| formula | space group | case | method | work function φ [eV] |
|---|---|---|---|---|
| Y5Pt2Sb | I4/mcm | (110) surface, ending in Y4Pt2 over Pt | DFT-r2SCAN | 3.2 |